Computed values

## bare InP(111)A-(2×2), reaction PH2C(CH3)3(g) → PHC(CH3)3* + H* (dissociative adsorption; PHC(CH3)3 goes to the In atom and H to the P atom) at two bonded surface atoms (bare In and bare P), 1.80 nm² cell
ωB97M-V//r²SCAN+rVV10 results
remark: not checked against measurements
energy of adsorption before reaction, with negative values for bound states: -0.84 eV
energy change on going from the separated reactants to the product: -0.74 eV

## O vacancy with 2 N in place of 2 O beside it near the interface of monoclinic HfO2(001) on amorphous SiO2, 0.7 Å into the monoclinic HfO2 from interface 1
DFT-HSE06 results
remark: one site in one model; the defect moves or rebonds away from this site
total spin magnetic moment (q = -2): 0.00 μB

## rutile titania, Re incorporated on the Ti sublattice (ReTi), net spin 2 μB at charge +1 and 3 μB at charge 0, in a metastable form at charge +1
HISS results
remark: the carrier changes its orbital on the way; depends on the cell's size; the host also self-traps holes; such barriers missed their lab check, and real ones can be far lower
hole capture barrier from Marcus theory (initial charge state 0): 0.76 eV

## a-InGaZnO4 (cooling rate 3 K/ps), O atom (bonded to 2 Ga and 1 Zn; 3.33 Å from the defect) at interstitial H (charge +1; as a hydroxyl; nearest metals Ga at 2.4 Å, Zn at 2.5 Å, In at 2.6 Å, In at 3.1 Å and Zn at 3.1 Å)
LAK on r²SCAN geometries results
remark: such values missed their lab check; a learned potential made the glass
¹⁷O NMR quadrupolar coupling parameter C_Q: 4.62 MHz

## α-cristobalite SiO2(101) with 4.9 single silanols per nm², band of the symmetric Hf-O stretch of O bonded to C and Hf (one mode per cell) at the reacting site after the step O-Hf(OMe)3* → O-HfH(OMe)2* + H2C=O (earlier: Hf(OMe)4 monomer binds at O-H and loses OMe as MeOH), 1.6 nm² cell
DFT-PBEsol results
remark: such values missed their lab check in r2SCAN+rVV10; another conformer than in r2SCAN+rVV10; the product may have lower forms; less sure, as it couples to atoms that were held
harmonic wavenumber: 486 cm⁻¹

## β-silicon nitride, B-Si pair (BSi–SiN), on the N site with 3 Si neighbours at a mean 1.73 Å, net spin 1 μB at charge -1 and 0 μB at charge -2, in a metastable form at charge -2
DFT-HSE06 results
remark: one charge is never the lowest (negative U); the same atoms are lower as another defect; such barriers missed their lab check, and real ones can be far lower
classical e⁻ capture barrier (CCD curve crossing, q_initial = -1): 0.00 eV
nonradiative electron capture barrier in the Marcus approximation, charge state -1 before capture: 0.00 eV

## aluminum vacancy near the Al2O3/Al0.25Ga0.75N(0001) interface, 6.0 Å into the Al0.25Ga0.75N from interface 1, the Ga face, (0001), of Al0.25Ga0.75N against Al2O3, at a site bonded to 4 N
DFT-HSE06 results
remark: one site in one model; the defect moves or rebonds away from this site; this method missed its lab check
a_iso (14N, atom with the most spin, q = +2): 54.8 MHz

## germanium, vacancy-F pair (V_Ge–F_i), at the measured lattice, charge -3, atom: Ge with 4 Ge at 2.47 to 3.07 Å and 1 F at 2.67 Å, 2.0 Å from the defect
DFT-r2SCAN results
Ge Bader charge q (ground state): 0.15 e
defect-induced change in the Bader charge on germanium: 0.15 e

## Na at an W site in a-WSi2, mean over sites
RPBE on r²SCAN geometries results
remark: not checked against measurements; a learned potential made the glass; some hops don't start from their lowest state; some hops differ from the host atom's; only 1 site gave a value; sites were chosen for an easy hop of the host's atom
binding energy with an adjacent tungsten vacancy, positive when binding is favorable: 0.28 eV
Q − Q_self for the vacancy hop, with W as the self-diffusing atom (barrier difference less binding): -2.23 eV

## aluminum nitride, Ga-vacancy pair (GaAl–VN), charge 0, spin 1/2, about C1 symmetry, nucleus: Ga with 3 N at 1.97 to 2.00 Å, part of the defect and with the most spin
DFT-HSE06 results
remark: the sign means little, as η is near 1
⁶⁹Ga quadrupolar coupling constant CQ: 9.90 MHz
EFG asymmetry parameter η: 0.93

## scandium mononitride (Fm-3m), in tension along [111], other stresses relaxed
RPBE results
remark: not checked against measurements; in r2SCAN an instability sets in before the peak
critical engineering strain εc at peak tensile stress: 37.5 %

## gallium(III) nitride, Zn-vacancy pair (ZnGa–VGa), net spin 2 μB at charge -2 and 1 μB at charge -3, in a metastable form at charge -3
DFT-HSE06 results
remark: the pair isn't bound at some charges; such energies were too low in their lab check
vertical transition energy for radiative electron capture, initial charge state -2: 0.35 eV
vertical defect-to-conduction-band transition energy, initial charge -3: 1.56 eV
Eem for hole capture at q = -3 (vertical, if radiative): 1.66 eV
vertical photoionization energy for hole emission from charge state -2: 2.86 eV

## *MoI4 → *MoI3 + *I on C2H5*-precovered Mo(110), 3.6 C2H5* nm⁻², 1.12 nm² cell
harmonic transition-state theory on RPBE//rev-vdW-DF2 results
remark: the barrier may be too high, as the path starts above the reactants' lowest state; the saddle has no imaginary mode on a rigid slab; the layer rearranges into a higher form than its reference, and a lower one may exist; may be too fast, as any rise to the separated fragments isn't counted
decadic logarithm of the reactive sticking coefficient at 300 °C in the absence of blocking by the layer: 0.0

## oxidative addition of CH3CH2I to Ir(C2H4)(acac) in the gas phase, giving Ir(C2H4)(C2H5)(acac)I, acac: acetylacetonate
ωB97X-D3(BJ) results
C···I separation in the product after cleavage of this bond: 3.41 Å
C–I Mayer bond order in the product (broken bond): 0.04
newly formed Ir–C bond distance in the product: 2.06 Å
MBO of the newly formed Ir–C bond in the product: 0.99
newly formed Ir–I bond distance in the product: 2.58 Å
MBO of the newly formed Ir–I bond in the product: 0.91

## amorphous In-Ga oxide (In:Ga = 1:5), Ga atom (bonded to 4 O; 3.84 Å from the defect) at an O vacancy (charge 0; the missing O was bonded to 3 Ga; nearest metals Ga at 1.5 Å, Ga at 1.5 Å, Ga at 3.4 Å, Ga at 3.7 Å and Ga at 3.7 Å)
HSE06 on r²SCAN geometries results
remark: such values missed their lab check; a learned potential made the glass; includes a lasting rearrangement of the glass
⁷¹Ga C_Q: 21.6 MHz

## polar o-phase (Pca21) ZrO2 containing uncompensated O vacancies at a site concentration of 1.56%, (001) film at +2% biaxial strain, Zr32O63 cell, uniform polarization reversal with oxygen crossing the cation planes, through Pbcm
DFT (LDA) results
remark: the same calculation in r2SCAN+rVV10 missed its lab check; real films switch at far lower fields
intrinsic coercive field from the maximum slope of the switching path, forward: 12.0 MV/cm
intrinsic coercive field from the maximum slope of the switching path, backward: 12.0 MV/cm